monoclinic cadmium tin oxide CdSn5O6 (space group No. 8), uniaxial [100] strain of +0.75% by LDA => volume 17 Å³/atom